[PBEsol] hexagonal Ga3CoLa3Ge2 (P-62m): magnetic moment per atom = 0.0 μB/atom
[HSE06] tetragonal Y4GeSnSe2 (I-4m2): density of states N(E) averaged over approximately E_F ± 0.4 eV = 0.128 states/eV per atom